GGA-PBEsol run on monoclinic Mg2Pb5S5Se2 (space group Cm, #8), neutral V(Se) defect (next to 6 Mg), 42-atom cell, from the pure elements (remark: doubtful: it relaxed to a cell whose proportions differ from the given one's by over 8%) finished: defect formation energy = 2.99 eV
r²SCAN run on monoclinic In2GaAl3N6 (space group Pm, #6), neutral V(In) defect (site 2 of 2), 24-atom cell finished: mean outward shift of the defect site's first shell of neighbours = 0.137 Å, largest shift of a host atom = 0.193 Å
GGA-PBEsol run on Zr3CoNi2Al3, slab cut parallel to the (10-10) plane, about 12 Å thick (on the ordered crystal's own axes), with Pt for the outermost Ni finished: density of states within about 0.2 eV of the Fermi level = 0.793 states/eV per atom
GGA-PBEsol run on monoclinic SrHOI (space group C2/m, #12), neutral V(O) defect, 32-atom cell, from the pure elements finished: defect formation energy = 4.28 eV
rVV10 run on rhombohedral V2O3 finished: density of states within about 0.4 eV of the Fermi level = 0.739 states/eV per atom, spin polarisation near the Fermi level = 49.30 %, largest spin moment on one atom = 1.139 μB [measured: ordered moment = 1.2 μB (for V)]
r2SCAN-L run on tetragonal SrMg2PtGe (space group I4mm, #107), neutral V(Sr) defect, 25-atom cell, from the pure elements (remark: doubtful: it includes the strain energy of another functional's geometry) finished: defect formation energy = 3.26 eV
HSE12 run on Sr2SbBr (space group I41/amd), (101) surface, 17.5 Å film finished: computed smallest direct gap = 2.055 eV
rev-vdW-DF2 run on hexagonal In2SeS (space group P-6m2, #187), P(Se) defect, 25% P (remark: doubtful) finished: net spin moment of the cell = 0.100 μB, largest spin moment on one atom = 0.025 μB
r²SCAN run on tetragonal Mn2Ga5 (space group P4/mbm, #127), vanadium replacing manganese, 1 in 12 finished: substitution energy = -0.44 eV
r2SCAN+rVV10+SOC run on (100) tetragonal Ba2MgS2I2 surface (space group I4/mmm, #139), 5.0 Å film finished: computed smallest direct gap = 3.482 eV
HSE06@PBE run on hexagonal LiBC (space group P63/mmc, #194) finished: computed band gap = 1.57 eV
GGA-PBEsol run on rock-salt InSe (space group Fm-3m, #225), Re(In) defect, 1 in 16 finished: density of states within about 0.4 eV of the Fermi level = 0.378 states/eV per atom
GGA-PBEsol run on (11-20) trigonal CsScCdCl6 surface (space group P312, #149), 13.3 Å film finished: computed band gap = 3.40 eV
DFT-LDA run on (010) orthorhombic ZnGaNO surface (space group Pmc21, #26), 5.6 Å film finished: electron affinity = 4.63 eV
r²SCAN run on orthorhombic Hg3ZnS2Se2 (space group Cmm2, #35) finished: lattice constant a = 8.331 Å, lattice constant b = 8.414 Å, lattice constant c = 5.914 Å
r²SCAN run on L10 NiPt, Cd(Pt) defect, 12.5% Cd (remark: doubtful) finished: spin polarisation near the Fermi level = -62.15 %, net spin moment of the cell = 8.746 μB, largest spin moment on one atom = 0.808 μB
r²SCAN run on Nb8Al (space group Fmmm), neutral Al vacancy, 36-atom cell finished: density of states within about 0.4 eV of the Fermi level = 1.070 states/eV per atom
HSE run on (110) tetragonal Zr5RuCo4 surface (space group P4/mmm, #123), 4.5 Å film (remark: doubtful) finished: work function = 3.92 eV
r2SCAN+SOC run on Y6RhIn2 (space group P-62m), neutral Y vacancy (14-fold site), 27-atom cell, from the pure elements (remark: doubtful: it includes the strain energy of another functional's geometry) finished: defect formation energy = 1.90 eV
AM05 run on tetragonal Cu3AsSe4 (space group I-42m, #121), P(Cu) defect (site 2 of 2), 1 in 12 (remark: doubtful: it includes the strain energy of another functional's geometry) finished: substitution energy = 1.69 eV
PET-OMat-S (machine-learned potential) run on monoclinic LaCuSe2 (space group P21/c, #14), P(Se) defect (3-fold site), 1 in 16 finished: substitution energy = 1.22 eV
GGA-PBEsol run on WMoS2Te2, freestanding sheet finished: computed widest gap near the Fermi level = 1.180 eV, computed gap between filled and empty levels = 1.180 eV
optPBE-vdW run on TaNi6Ga (space group P4/mmm), neutral Ta vacancy, 32-atom cell finished: density of states within about 0.4 eV of the Fermi level = 0.962 states/eV per atom, spin polarisation near the Fermi level = -6.49 %, net spin moment of the cell = 1.14 μB, largest spin moment on one atom = 0.070 μB
PBEsol+DMFT run on Fe3Pt2Ni2 (space group P-1) finished: computed band gap = 0.00 eV
r²SCAN run on (10-10) hexagonal Hf3IrAl3Si2 surface (space group P-62m, #189), 11.3 Å film finished: density of states within about 0.2 eV of the Fermi level = 0.505 states/eV per atom
r²SCAN run on monoclinic Ag2HgGeS3Te (space group Cm, #8), Cl(Te) defect, 1 in 4 finished: substitution energy = -0.22 eV
HSE run on NaMnCl3 (space group R-3), (0001) surface, 12.3 Å film finished: computed band gap = 5.15 eV
r2SCAN+SOC run on (11-20) rhombohedral RbAlSbH surface (space group R3m, #160), 8.7 Å film finished: electron affinity = 2.39 eV
HSE run on orthorhombic Cd4Hg2S5Te (space group C222, #21) finished: computed widest gap near the Fermi level = 1.263 eV, computed gap between filled and empty levels = 1.263 eV
DFT-LDA run on (100) monoclinic Y2Cu2O5 surface (space group C2/m, #12), 11.5 Å film finished: density of states within about 0.2 eV of the Fermi level = 0.312 states/eV per atom
HSE run on triclinic Si2SeS (space group P1, #1) finished: computed band gap = 0.91 eV
r²SCAN run on tetragonal Cd5S2Se3 (space group I-4m2, #119), neutral V(S) defect, 30-atom cell finished: computed widest gap near the Fermi level = 1.449 eV, computed gap between filled and empty levels = 1.449 eV